Simulation summary

Al3Ni4Ru2Ge3 (space group I4/mmm) by DFT-PBEsol (remark: doubtful: the cell and its end members may not have kept one structure) => formation energy referenced to the P4/mmm phases of RuNi2Al3 and RuNi2Ge3 -21.86 meV per atom